HSE06 hybrid DFT run on MgIn2CrF6 [I4/mmm] finished: largest unsigned sphere-projected magnetic moment among chromium sites = 3.15 μ_B
HSE06 hybrid DFT run on trigonal Ra₃Fe₂CmO₉ [P3̄m1] finished: largest absolute value of the integrated magnetization in a Cm atomic sphere = 5.24 μ_B, largest unsigned sphere-projected magnetic moment among iron sites = 3.86 μ_B, largest unsigned sphere-projected magnetic moment among oxygen sites = 0.18 μ_B